Relaxed structures from a DFT study of interstitial H near the interface of SiO2 on the polar faces of 4H-SiC (model 3)

They can include metastable forms and reference structures, such as a clean host or a free molecule. Learned potentials proposed many of the starting structures, and made any amorphous part.

A periodic cell (C91H9O62Si119, charge -1), relaxed in r2SCAN:
281
Lattice="11.0972 0 0 -0.4268 11.089 0 -0.2774 0.1456 26.3739" pbc="T T T"
C 8.039 0.803 0.642
C 4.108 4.498 0.632
C 3.292 7.48 0.571
C 0.043 0.054 0.735
C 5.026 1.523 0.704
C 10.13 3.018 0.713
C 7.107 3.756 0.694
C 1.155 5.224 0.737
C 5.519 9.656 0.658
C 1.961 2.184 0.753
C 9.294 5.965 0.766
C 6.31 6.712 0.766
C 0.342 8.17 0.78
C 8.526 8.967 0.795
C 2.42 10.409 0.83
Si 3.715 2.752 1.242
Si 9.776 1.267 1.252
Si 6.735 2.022 1.307
Si 0.727 3.502 1.321
Si 8.836 4.24 1.296
Si 5.836 4.986 1.311
Si 2.865 5.745 1.264
Si -0.107 6.455 1.348
Si 8.029 7.2 1.332
Si 5.019 7.948 1.284
Si 7.19 10.188 1.326
Si 4.194 10.882 1.27
Si 2.04 8.652 1.35
Si 10.236 9.444 1.386
Si 1.627 0.541 1.608
C 9.733 1.276 3.186
C 6.729 2.015 3.198
C 3.723 2.758 3.17
C 0.748 3.499 3.22
C 8.854 4.236 3.201
C 5.856 4.981 3.201
C 2.883 5.733 3.179
C -0.099 6.458 3.238
C 8.02 7.212 3.222
C 5.012 7.944 3.189
C 2.044 8.663 3.248
C 7.176 10.16 3.213
C 4.172 10.884 3.192
C 10.183 9.424 3.271
C 1.618 0.541 3.401
Si 6.307 0.29 3.834
Si 8.442 2.507 3.823
Si 5.438 3.253 3.816
Si 2.459 4.001 3.821
Si 10.564 4.735 3.846
Si 7.577 5.473 3.828
Si 4.583 6.218 3.826
Si 6.728 8.432 3.831
Si 3.347 1.044 3.878
Si 0.314 1.791 3.893
Si 1.609 6.944 3.861
Si 9.728 7.695 3.865
Si 3.745 9.166 3.85
Si 0.772 9.883 3.931
Si 8.885 10.651 3.855
C 6.305 0.288 5.732
C 8.44 2.51 5.727
C 5.445 3.252 5.718
C 2.464 3.998 5.729
C 10.573 4.737 5.746
C 7.58 5.473 5.728
C 4.588 6.216 5.726
C 6.725 8.426 5.731
C 3.332 1.041 5.767
C 0.324 1.785 5.777
C 1.611 6.949 5.758
C 9.722 7.693 5.761
C 3.742 9.17 5.75
C 0.764 9.898 5.809
C 8.872 10.645 5.753
Si 6.727 2.018 6.342
Si 8.866 4.24 6.35
Si 5.868 4.981 6.343
Si 1.613 0.55 6.397
Si 9.716 1.282 6.374
Si 3.743 2.77 6.364
Si 0.759 3.512 6.378
Si 2.889 5.72 6.37
Si -0.094 6.462 6.381
Si 8.01 7.198 6.359
Si 5.017 7.934 6.364
Si 2.043 8.667 6.403
Si 10.146 9.412 6.402
Si 7.161 10.145 6.362
Si 4.175 10.89 6.376
C 6.724 2.015 8.227
C 3.736 2.769 8.248
C 8.874 4.244 8.234
C 5.865 4.982 8.232
C 8.016 7.199 8.246
C 1.607 0.551 8.293
C 9.719 1.276 8.253
C 0.763 3.51 8.27
C 2.885 5.721 8.263
C -0.088 6.472 8.275
C 5.013 7.93 8.255
C 2.038 8.672 8.295
C 10.148 9.416 8.296
C 7.16 10.136 8.252
C 4.165 10.888 8.26
Si 7.158 3.749 8.833
Si 10.991 0.054 8.927
Si 8.011 0.778 8.859
Si 5.006 1.533 8.869
Si 2.042 2.28 8.917
Si 10.148 3 8.872
Si 4.155 4.486 8.886
Si 1.182 5.236 8.911
Si 9.301 5.975 8.879
Si 6.311 6.709 8.866
Si 3.309 7.436 8.92
Si 0.332 8.193 8.943
Si 8.447 8.912 8.916
Si 5.447 9.654 8.882
Si 2.459 10.399 8.914
C 8.003 0.766 10.731
C 7.162 3.751 10.697
C 6.318 6.712 10.745
C -0.114 0.062 10.839
C 4.994 1.532 10.754
C 2.044 2.286 10.826
C 10.148 2.99 10.752
C 4.146 4.487 10.78
C 1.176 5.24 10.811
C 9.318 5.98 10.765
C 3.299 7.431 10.831
C 8.457 8.902 10.831
C 5.443 9.646 10.766
C 2.454 10.404 10.809
C 0.337 8.208 10.865
Si 6.722 2.018 11.284
Si 8.881 4.244 11.313
Si 5.875 4.982 11.309
Si 1.606 0.558 11.443
Si 9.667 1.29 11.427
Si 0.738 3.514 11.415
Si 8.025 7.156 11.437
Si 5.023 7.915 11.393
Si 7.155 10.134 11.385
Si 4.169 10.887 11.391
Si 3.76 2.778 11.47
Si 2.872 5.7 11.478
Si -0.086 6.476 11.467
Si 2.05 8.696 11.495
Si 10.151 9.436 11.519
C 6.716 1.997 13.093
C 8.906 4.255 13.135
C 5.858 4.987 13.124
C 1.606 0.592 13.326
C 9.612 1.3 13.35
C 0.707 3.522 13.293
C 5.028 7.88 13.265
C 7.14 10.109 13.256
C 4.186 10.882 13.271
C 3.791 2.784 13.449
C 2.865 5.678 13.435
C -0.061 6.49 13.384
C 8.029 7.111 13.363
C 2.081 8.724 13.431
C 10.156 9.464 13.484
Si 6.319 0.329 13.765
Si 0.237 1.799 13.847
Si 6.741 8.352 13.845
Si 3.361 1.028 13.923
Si 8.284 2.654 13.863
Si 5.649 3.301 13.894
Si 10.512 4.765 13.899
Si 7.537 5.265 13.887
Si 4.633 6.137 13.87
Si 2.384 3.917 14.049
Si 1.652 6.998 14.042
Si 9.717 7.685 14.021
Si 3.855 9.16 13.97
Si 8.775 10.663 14.001
Si 0.811 9.998 14.081
C 7.164 3.728 15.111
O 6.421 0.534 15.378
O 3.427 0.858 15.544
O 0.078 1.874 15.456
O 10.208 4.846 15.523
O 4.854 5.926 15.477
H 9.701 7.653 15.503
O 6.706 8.25 15.467
O 4.226 9.135 15.6
O 8.443 10.681 15.629
O 2.038 3.642 15.677
O 1.78 7.197 15.673
O 1.031 10.254 15.724
H 7.17 3.718 16.196
Si 7.09 11.103 16.45
Si 0.99 2.662 16.532
Si 5.551 8.734 16.501
Si 2.41 0.186 16.613
Si 10.498 4.911 17.124
Si 4.721 6.024 17.082
Si 1.871 6.766 17.238
O 1.693 1.462 17.336
O 6.296 9.944 17.278
O 7.859 1.23 17.42
O -0.03 3.44 17.511
O 0.613 5.86 17.5
O 3.184 5.877 17.494
O 5.226 7.513 17.502
O 5.518 4.824 17.785
O 2.759 10.584 17.832
O 9.313 5.566 18
O 1.832 7.892 18.389
Si 7.617 1.637 18.952
O 7.075 3.162 19.023
Si 5.766 4.091 19.215
O 10.514 7.693 19.392
Si 9.585 6.332 19.457
Si 2.567 10.588 19.451
O 6.525 0.658 19.665
O 9.028 1.466 19.697
O 4.509 3.174 19.659
Si 0.906 8.268 19.691
O 1.122 9.89 19.777
O 8.118 6.842 19.901
O 3.779 9.653 19.983
O 3.067 0.986 20.097
O 6.022 5.247 20.306
O 10.231 5.241 20.411
O 5.806 7.902 20.415
Si 6.753 6.631 20.72
Si 3.898 2.194 20.814
O 1.418 7.715 21.127
Si 4.752 8.941 21.06
Si 6.348 0.59 21.292
Si 9.169 1.713 21.299
O 9.645 3.165 21.56
O 5.089 1.521 21.684
O 5.61 10.148 21.759
O 7.688 1.247 21.919
O 3.045 3.066 21.852
O 10.169 0.607 21.951
Si 10.395 4.669 21.989
O 2.682 5.66 22.102
O 3.834 8.069 22.062
O 7.061 6.527 22.304
Si 2.443 7.249 22.287
O 0.679 3.848 22.48
H -0.102 5.998 22.455
Si 2.219 4.199 22.665
O 9.098 4.885 23.032
O 8.817 9.61 23.238
Si 9.533 11.056 23.394
Si 8.032 5.947 23.457
O 2.055 7.588 23.87
O -0.104 11.037 24.099
O 8.726 7.224 24.178
O 2.598 4.222 24.27
O 9.043 0.79 24.442
Si 8.151 8.695 24.386
O 6.539 8.67 24.538
O 7.179 5.274 24.648
O 7.316 2.557 24.653
O 5.1 3.82 24.704
O 4.034 9.071 24.671
O 5.954 11.174 24.664
O 4.126 6.335 24.765
Si 3.23 7.69 25.023
Si 7.621 1.054 25.146
Si 3.859 4.76 25.128
Si 6.633 3.887 25.223
Si 5.434 9.703 25.169
Si 0.835 0.396 25.545
O 1.38 1.966 25.709
O 8.661 9.337 25.781
O 1.759 10.549 25.78
H 4.748 1.66 25.98
H 9.889 3.189 25.987
H 0.832 5.363 26.011
H 9.05 6.138 26.048
H 6.059 6.836 26.047
H 0.064 8.325 26.056

A periodic cell (C91H9O62Si119, charge -1), relaxed in r2SCAN:
281
Lattice="11.0972 0 0 -0.4268 11.089 0 -0.2774 0.1456 26.3739" pbc="T T T"
C 4.112 4.497 0.595
C 3.271 7.484 0.573
C 0.036 0.052 0.736
C 8.031 0.791 0.65
C 5.025 1.526 0.687
C 1.955 2.183 0.741
C 10.126 3.015 0.712
C 7.126 3.765 0.657
C 1.15 5.223 0.731
C 6.307 6.709 0.747
C 5.506 9.647 0.659
C 9.292 5.97 0.769
C 0.332 8.174 0.778
C 8.508 8.975 0.8
C 2.414 10.411 0.832
Si 3.712 2.754 1.222
Si 9.769 1.265 1.256
Si 6.736 2.03 1.289
Si 0.722 3.5 1.32
Si 8.841 4.245 1.297
Si 5.842 4.981 1.286
Si 2.862 5.742 1.252
Si -0.11 6.458 1.348
Si 8.024 7.203 1.329
Si 5.008 7.942 1.281
Si 7.174 10.185 1.343
Si 4.189 10.885 1.267
Si 2.029 8.656 1.358
Si 10.225 9.445 1.389
Si 1.622 0.544 1.607
C 9.73 1.278 3.187
C 6.727 2.023 3.184
C 3.721 2.762 3.155
C 0.746 3.501 3.217
C 8.853 4.239 3.198
C 5.857 4.981 3.182
C 2.882 5.732 3.168
C -0.099 6.461 3.237
C 8.015 7.216 3.218
C 5.009 7.943 3.184
C 2.039 8.667 3.25
C 7.167 10.164 3.222
C 4.17 10.889 3.187
C 10.176 9.427 3.271
C 1.614 0.545 3.399
Si 6.303 0.299 3.834
Si 8.439 2.512 3.822
Si 5.437 3.257 3.807
Si 2.458 4.003 3.817
Si 10.564 4.738 3.847
Si 7.575 5.476 3.824
Si 4.583 6.217 3.819
Si 6.723 8.434 3.834
Si 3.743 9.17 3.849
Si 3.344 1.049 3.874
Si 0.311 1.795 3.895
Si 1.609 6.945 3.86
Si 9.725 7.697 3.867
Si 0.767 9.887 3.934
Si 8.88 10.654 3.859
C 6.305 0.297 5.731
C 8.44 2.515 5.725
C 5.445 3.258 5.71
C 2.465 4.003 5.724
C 10.575 4.743 5.745
C 7.58 5.478 5.724
C 4.589 6.219 5.72
C 6.725 8.431 5.732
C 3.743 9.176 5.748
C 3.332 1.048 5.763
C 0.324 1.791 5.777
C 1.613 6.953 5.756
C 9.723 7.697 5.761
C 0.764 9.904 5.809
C 8.872 10.65 5.755
Si 6.727 2.025 6.343
Si 5.869 4.987 6.343
Si 1.614 0.556 6.4
Si 9.716 1.288 6.378
Si 3.745 2.777 6.364
Si 0.76 3.518 6.381
Si 8.867 4.247 6.352
Si 2.89 5.724 6.371
Si -0.093 6.468 6.385
Si 8.011 7.203 6.362
Si 5.018 7.939 6.365
Si 2.044 8.672 6.406
Si 10.147 9.418 6.407
Si 7.16 10.151 6.364
Si 4.176 10.897 6.377
C 6.727 2.024 8.226
C 3.739 2.777 8.246
C 8.878 4.253 8.234
C 5.869 4.989 8.231
C 8.02 7.206 8.248
C 1.611 0.559 8.294
C 9.722 1.285 8.254
C 0.767 3.519 8.271
C 2.888 5.728 8.263
C -0.085 6.479 8.277
C 5.016 7.937 8.255
C 2.041 8.679 8.296
C 10.151 9.423 8.299
C 7.163 10.144 8.252
C 4.168 10.896 8.259
Si 7.163 3.758 8.836
Si 10.995 0.062 8.931
Si 8.014 0.787 8.861
Si 5.01 1.542 8.871
Si 2.045 2.289 8.921
Si 10.152 3.009 8.878
Si 4.159 4.494 8.889
Si 1.186 5.245 8.919
Si 9.306 5.983 8.886
Si 6.314 6.716 8.869
Si 3.313 7.443 8.924
Si 8.449 8.92 8.921
Si 5.451 9.662 8.884
Si 2.463 10.407 8.917
Si 0.335 8.199 8.95
C 8.009 0.777 10.732
C 7.172 3.762 10.699
C 6.325 6.721 10.746
C -0.108 0.072 10.84
C 5.001 1.542 10.754
C 2.049 2.299 10.829
C 10.155 3.001 10.757
C 4.153 4.497 10.781
C 1.183 5.25 10.82
C 9.327 5.99 10.772
C 3.306 7.44 10.834
C 8.462 8.912 10.834
C 5.449 9.657 10.767
C 2.46 10.414 10.809
C 0.342 8.215 10.872
Si 6.729 2.03 11.287
Si 8.89 4.255 11.327
Si 5.883 4.991 11.311
Si 1.612 0.569 11.445
Si 9.674 1.301 11.432
Si 0.743 3.527 11.43
Si 8.031 7.166 11.445
Si 5.031 7.926 11.397
Si 7.161 10.146 11.39
Si 4.177 10.899 11.394
Si 3.766 2.788 11.474
Si 2.881 5.71 11.489
Si -0.078 6.484 11.488
Si 2.057 8.706 11.501
Si 10.155 9.445 11.524
C 6.725 2.011 13.094
C 8.919 4.269 13.149
C 5.868 4.997 13.123
C 1.613 0.603 13.323
C 0.712 3.537 13.307
C 5.039 7.894 13.268
C 7.149 10.126 13.261
C 4.198 10.896 13.273
C 9.621 1.314 13.352
C 3.799 2.795 13.448
C 2.88 5.689 13.448
C -0.05 6.5 13.41
C 8.037 7.123 13.368
C 2.092 8.738 13.431
C 10.161 9.476 13.485
Si 6.33 0.347 13.773
Si 6.752 8.368 13.849
Si 3.368 1.038 13.921
Si 0.247 1.812 13.855
Si 8.292 2.669 13.87
Si 5.656 3.313 13.896
Si 7.545 5.276 13.894
Si 4.651 6.15 13.875
Si 10.515 4.777 13.955
Si 9.724 7.698 14.037
Si 3.867 9.174 13.974
Si 8.785 10.68 14.006
Si 2.393 3.925 14.06
Si 1.67 7.014 14.062
Si 0.816 10.009 14.076
C 7.167 3.738 15.115
O 6.442 0.569 15.386
O 3.433 0.859 15.54
O 0.091 1.876 15.462
O 4.918 5.951 15.476
H 9.699 7.677 15.517
O 6.727 8.282 15.471
O 10.2 4.844 15.573
O 4.25 9.159 15.6
O 8.457 10.713 15.636
O 2.057 3.633 15.681
O 1.844 7.24 15.683
O 1.024 10.264 15.716
H 7.179 3.74 16.2
Si 0.997 2.671 16.544
Si 5.572 8.758 16.505
Si 7.106 11.131 16.459
Si 2.408 0.19 16.601
Si 4.775 6.043 17.082
Si 10.505 4.923 17.207
Si 1.925 6.751 17.24
O 1.706 1.462 17.338
O 6.308 9.974 17.284
O 0.705 5.803 17.438
O 7.88 1.246 17.456
O -0.016 3.425 17.534
O 3.244 5.862 17.474
O 5.251 7.54 17.51
O 5.569 4.847 17.797
O 2.752 10.558 17.805
O 9.403 5.547 18.147
O 1.92 7.842 18.429
Si 7.593 1.659 18.974
O 7.029 3.164 19.092
Si 5.698 4.079 19.218
O 10.548 7.664 19.192
Si 2.561 10.532 19.417
O 4.441 3.1 19.536
O 7.861 6.565 19.625
Si 0.88 8.219 19.648
O 6.535 0.632 19.672
Si 9.539 6.398 19.72
O 8.996 1.548 19.772
O 1.132 9.837 19.773
O 3.807 9.622 19.924
O 3.03 0.926 20.085
O 10.379 5.042 20.369
O 5.791 5.165 20.405
O 5.765 7.822 20.544
Si 3.853 2.167 20.732
Si 6.689 6.5 20.692
H 9.499 7.033 21.105
O 1.29 7.658 21.143
Si 4.71 8.913 21.059
Si 6.273 0.551 21.283
Si 9.052 1.621 21.378
O 5.046 1.536 21.636
O 2.996 3.077 21.747
Si 10.348 4.394 21.826
O 5.536 10.129 21.77
O 9.379 3.097 21.869
O 10.15 0.604 21.981
O 7.614 1.132 21.98
O 2.686 5.707 22.096
O 3.719 8.151 22.073
O 7.203 6.324 22.234
Si 2.372 7.287 22.282
O 0.695 3.982 22.425
Si 2.27 4.229 22.607
O 9.696 5.35 22.949
O 8.729 9.634 23.247
Si 8.287 5.964 23.361
Si 9.51 11.037 23.428
O 1.973 7.594 23.875
O -0.119 10.999 24.11
O 2.674 4.185 24.201
O 8.69 7.265 24.226
Si 8.069 8.712 24.393
O 9.05 0.817 24.462
O 7.637 5.008 24.487
O 6.46 8.61 24.522
O 7.191 2.453 24.645
O 5.227 4.049 24.619
O 4.07 6.389 24.742
O 3.965 9.1 24.677
O 5.964 11.11 24.658
Si 3.159 7.721 25.024
Si 3.89 4.805 25.09
Si 7.606 1 25.163
Si 6.735 3.886 25.169
Si 5.391 9.672 25.172
Si 0.823 0.387 25.55
O 1.363 1.962 25.696
O 8.564 9.391 25.775
O 1.75 10.548 25.782
H 4.753 1.657 25.962
H 9.885 3.184 25.987
H 0.82 5.362 26.006
H 6.054 6.851 26.026
H 9.042 6.136 26.052
H 0.055 8.331 26.054

A periodic cell (C91H9O62Si119, charge -1), relaxed in r2SCAN:
281
Lattice="11.0972 0 0 -0.4268 11.089 0 -0.2774 0.1456 26.3739" pbc="T T T"
C 8.036 0.819 0.646
C 7.141 3.795 0.65
C 4.125 4.517 0.599
C 3.283 7.503 0.581
C 0.043 0.075 0.74
C 5.032 1.55 0.688
C 1.963 2.205 0.746
C 10.133 3.036 0.717
C 1.159 5.243 0.734
C 6.316 6.735 0.743
C 5.512 9.675 0.662
C 9.302 5.983 0.791
C 0.336 8.193 0.78
C 8.51 9.015 0.816
C 2.42 10.432 0.834
Si 3.722 2.776 1.222
Si 2.872 5.758 1.25
Si 9.772 1.288 1.252
Si 6.746 2.065 1.275
Si 0.727 3.52 1.319
Si 8.844 4.265 1.302
Si 5.86 5.001 1.278
Si -0.106 6.473 1.349
Si 8.035 7.224 1.318
Si 5.021 7.965 1.279
Si 4.196 10.909 1.266
Si 2.034 8.675 1.356
Si 10.23 9.467 1.391
Si 7.176 10.216 1.352
Si 1.628 0.565 1.609
C 9.732 1.294 3.189
C 6.73 2.042 3.182
C 3.725 2.779 3.158
C 0.75 3.516 3.22
C 8.857 4.253 3.208
C 5.862 5 3.182
C 2.887 5.748 3.17
C -0.094 6.477 3.242
C 8.019 7.237 3.217
C 5.014 7.961 3.186
C 7.166 10.186 3.232
C 4.171 10.907 3.189
C 2.042 8.683 3.251
C 10.181 9.443 3.275
C 1.617 0.561 3.402
Si 6.304 0.32 3.833
Si 8.44 2.527 3.821
Si 5.442 3.275 3.802
Si 2.461 4.018 3.815
Si 10.566 4.753 3.846
Si 7.579 5.493 3.82
Si 4.588 6.233 3.815
Si 6.727 8.451 3.832
Si 3.747 9.186 3.846
Si 3.347 1.066 3.873
Si 0.312 1.81 3.892
Si 1.613 6.96 3.858
Si 9.728 7.712 3.864
Si 0.771 9.902 3.932
Si 8.882 10.671 3.858
C 6.303 0.309 5.734
C 8.439 2.524 5.729
C 5.445 3.269 5.712
C 2.464 4.013 5.726
C 10.575 4.752 5.748
C 7.58 5.489 5.726
C 4.589 6.23 5.72
C 6.724 8.441 5.734
C 3.742 9.186 5.748
C 3.331 1.058 5.765
C 0.322 1.801 5.779
C 1.614 6.964 5.758
C 9.722 7.708 5.762
C 0.764 9.914 5.811
C 8.872 10.66 5.757
Si 6.726 2.035 6.341
Si 8.865 4.255 6.348
Si 5.869 4.996 6.339
Si 1.613 0.566 6.396
Si 9.715 1.297 6.375
Si 3.744 2.786 6.36
Si 0.76 3.527 6.377
Si 2.89 5.733 6.367
Si -0.093 6.477 6.38
Si 8.01 7.212 6.358
Si 5.017 7.948 6.361
Si 2.044 8.681 6.401
Si 10.146 9.427 6.403
Si 7.158 10.162 6.36
Si 4.174 10.906 6.374
C 6.722 2.027 8.229
C 3.735 2.781 8.248
C 8.873 4.256 8.236
C 5.864 4.993 8.232
C 8.016 7.21 8.248
C 1.606 0.563 8.295
C 9.718 1.289 8.256
C 0.763 3.522 8.272
C 2.884 5.732 8.264
C -0.089 6.483 8.277
C 5.012 7.941 8.255
C 2.036 8.683 8.296
C 10.147 9.427 8.3
C 7.159 10.149 8.253
C 4.164 10.9 8.26
Si 7.157 3.761 8.834
Si 10.99 0.065 8.928
Si 8.01 0.79 8.859
Si 5.005 1.544 8.868
Si 2.041 2.291 8.918
Si 10.148 3.011 8.874
Si 4.154 4.497 8.885
Si 1.181 5.247 8.912
Si 9.301 5.986 8.88
Si 6.31 6.719 8.864
Si 3.308 7.446 8.918
Si 0.33 8.202 8.944
Si 8.445 8.922 8.915
Si 5.446 9.664 8.879
Si 2.458 10.41 8.913
C 8.002 0.774 10.735
C 7.161 3.759 10.7
C 6.317 6.719 10.745
C -0.115 0.069 10.843
C 4.993 1.539 10.755
C 2.042 2.294 10.831
C 10.147 2.998 10.757
C 4.144 4.494 10.782
C 1.173 5.246 10.817
C 9.318 5.987 10.77
C 3.297 7.438 10.831
C 8.455 8.909 10.832
C 5.441 9.654 10.766
C 2.452 10.411 10.81
C 0.335 8.211 10.871
Si 6.721 2.026 11.285
Si 8.879 4.251 11.318
Si 5.873 4.989 11.309
Si 1.605 0.564 11.443
Si 9.666 1.297 11.431
Si 0.736 3.522 11.422
Si 8.023 7.163 11.437
Si 5.022 7.923 11.391
Si 7.153 10.141 11.385
Si 4.169 10.894 11.39
Si 3.759 2.783 11.47
Si 2.869 5.707 11.478
Si -0.088 6.48 11.478
Si 2.048 8.701 11.495
Si 10.148 9.441 11.517
C 6.714 2.001 13.096
C 8.903 4.259 13.141
C 5.854 4.991 13.126
C 1.605 0.594 13.327
C 0.704 3.525 13.306
C 5.026 7.885 13.264
C 7.138 10.112 13.259
C 4.187 10.885 13.272
C 9.612 1.304 13.36
C 2.861 5.683 13.438
C -0.066 6.488 13.409
C 8.026 7.115 13.364
C 2.079 8.728 13.43
C 3.79 2.783 13.453
C 10.152 9.464 13.481
Si 6.319 0.333 13.768
Si 6.737 8.354 13.845
Si 3.361 1.024 13.925
Si 0.239 1.8 13.855
Si 8.28 2.658 13.868
Si 5.645 3.304 13.895
Si 10.502 4.759 13.925
Si 7.532 5.269 13.888
Si 4.628 6.142 13.867
Si 2.388 3.919 14.048
Si 9.71 7.689 14.027
Si 3.853 9.163 13.968
Si 8.775 10.663 14
Si 1.653 7.005 14.053
Si 0.805 9.997 14.073
C 7.157 3.731 15.114
O 6.43 0.538 15.384
O 3.429 0.824 15.546
O 0.099 1.871 15.468
O 4.834 5.934 15.476
H 9.686 7.663 15.509
O 6.7 8.24 15.469
O 10.169 4.796 15.557
O 4.225 9.137 15.6
O 8.448 10.667 15.631
O 2.065 3.635 15.681
O 1.805 7.227 15.685
O 1.008 10.243 15.718
H 7.162 3.723 16.2
Si 7.094 11.088 16.448
Si 1.034 2.645 16.534
Si 5.544 8.723 16.501
Si 2.404 0.152 16.607
Si 4.699 6.017 17.079
Si 10.501 4.86 17.153
Si 1.854 6.764 17.243
O 1.724 1.44 17.342
O 6.293 9.933 17.278
O 7.885 1.202 17.435
O 0.566 5.889 17.442
O 0.044 3.422 17.542
O 3.162 5.868 17.504
O 5.209 7.504 17.505
O 5.488 4.796 17.755
O 2.706 10.501 17.827
O 9.357 5.39 18.156
O 1.786 7.827 18.455
Si 7.59 1.622 18.949
O 7.032 3.136 19.013
Si 5.694 4.038 19.177
Si 2.541 10.486 19.446
O 4.453 3.059 19.542
O 10.454 7.597 19.457
Si 9.549 6.228 19.582
O 6.521 0.615 19.652
O 8.995 1.501 19.736
Si 0.845 8.191 19.748
O 1.097 9.808 19.826
O 8.034 6.61 19.944
O 3.781 9.558 19.935
O 3.033 0.888 20.094
O 5.858 5.156 20.308
O 5.794 7.782 20.523
O 10.309 5.235 20.613
Si 3.867 2.128 20.744
Si 6.687 6.456 20.834
Si 4.733 8.867 21.054
O 1.31 7.633 21.204
Si 6.288 0.521 21.27
Si 9.071 1.589 21.346
O 5.054 1.486 21.639
O 5.562 10.093 21.736
O 3.035 3.052 21.759
O 9.414 3.079 21.758
O 7.627 1.118 21.947
O 10.156 0.573 21.965
Si 10.342 4.374 21.996
O 2.709 5.68 22.102
O 3.76 8.106 22.084
H 9.074 7.036 22.238
Si 2.413 7.256 22.327
O 0.742 3.928 22.385
O 6.98 6.182 22.385
Si 2.305 4.2 22.623
O 9.733 5.114 23.259
Si 8.419 6.145 23.29
O 8.767 9.614 23.275
Si 9.516 11.032 23.432
O 1.997 7.591 23.896
O -0.11 11.036 24.108
O 2.7 4.179 24.212
O 9.041 0.834 24.428
O 7.654 5.136 24.496
O 8.68 7.283 24.485
O 6.469 8.678 24.512
Si 8.088 8.736 24.454
O 7.248 2.518 24.644
O 5.253 4.05 24.627
O 4.084 6.398 24.749
O 3.972 9.121 24.684
O 5.939 11.175 24.662
Si 3.187 7.733 25.044
Si 6.802 3.984 25.126
Si 3.927 4.81 25.093
Si 7.608 1.05 25.152
Si 5.397 9.719 25.169
Si 0.828 0.412 25.554
O 1.37 1.985 25.7
O 8.526 9.52 25.803
O 1.753 10.57 25.784
H 4.76 1.687 25.963
H 9.882 3.22 25.992
H 0.82 5.381 26.009
H 6.076 6.869 26.021
H 9.03 6.134 26.073
H 0.051 8.344 26.055
